DFT results

With r2SCAN+rVV10, we obtain for the Cd$_2$Ge$_2$As$_3$P (110) surface (C2, no. 5) a surface energy σ of 0.83 J/m².